Simulation summary

Ba2 Sn1 Zn3 [Fmmm, #69]; DFT (r2SCAN); plasma energy: 2.37 eV; Fermi velocity vF (rms): 3.80 ×10⁵ m/s; ρ0 × λ: 40.6 ×10⁻¹⁶ Ω m²; minimum plasma frequency: 1.68 eV; largest intraband plasma frequency: 2.68 eV; ρ0λ along the best axis: 33.1 ×10⁻¹⁶ Ω m²
Cs5 F6 K1 [C2/m, #12]; DFT (r2SCAN); average QTAIM charge of Cs: 0.89 e; average QTAIM charge of K: 0.89 e; average QTAIM charge of F: -0.89 e
Ca3 Rh4 Sn2 [C2/m, #12]; DFT (r2SCAN); ρλ along the worst axis: 32.8 ×10⁻¹⁶ Ω m²
Ag2 Ca1 Si2 [I4/mmm, #139]; DFT (r2SCAN); single-crystal elastic constant C11: 143 GPa; single-crystal elastic constant C12: 39.1 GPa; single-crystal elastic constant C13: 61.7 GPa; single-crystal elastic constant C33: 153 GPa; single-crystal elastic constant C44: 49.0 GPa; single-crystal elastic constant C66: 34.9 GPa
Hf1 Nb1 O4 [P21/c, #14]; hybrid DFT (HSE06); highest Nb on-site moment magnitude within atom-centered spheres: 0.48 μB
Cs2 Hf1 S4 Zn1 [Fddd, #70]; r²SCAN+rVV10; normalized first moment of the occupied S 3p projected density of states about the VBM: -1.34 eV
Ba2 Ge4 Ir1 Rh3 [P-4m2, #115]; DFT (r2SCAN); average QTAIM charge of Ba: 1.31 e; average QTAIM charge of Rh: -0.53 e; average QTAIM charge of Ir: -0.85 e; average QTAIM charge of Ge: -0.05 e
C10H16Cl4CuN2 [P1, #1]; r²SCAN+rVV10 shifted to the HSE06 gap; photon energy hν at the 1 per micron onset of direct absorption: 3.08 eV; calculated absorption onset relative to the band gap: 0.18 eV; photon energy hν at the 10 per micron onset of direct absorption: 3.95 eV; α at 589 nm (direct transitions only): 0.00 per μm; maximum theoretical PV efficiency for a 0.5-micrometer-thick absorber (direct absorption only): 2.4 %
Cu2 Hf1 In1 [P63/mmc, #194]; DFT (r2SCAN); average interband ε₂ between 800 and 2500 nm: 19
Cu2 F8 Pa1 [Fmm2, #42]; r²SCAN+U; mean atoms-in-molecules (AIM) basin volume for Cu: 10.5 Å3; mean atoms-in-molecules (AIM) basin volume for Pa: 14.4 Å3; mean atoms-in-molecules (AIM) basin volume for F: 13.3 Å3
Ag6 Ba1 F12 [R-3m, #166]; DFT (r2SCAN); B/G: 3.97; compressional wave velocity: 3.81 km/s; vt: 1.66 km/s; mean sound speed: 1.87 km/s; Debye temperature θD: 228 K; minimum lattice thermal conductivity κ_min: 0.66 W/m-K
Cu3 Ga1 Ti4 [R-3m, #166]; DFT (r2SCAN) (remark: elastically unstable); calculated density: 6.38 g/cc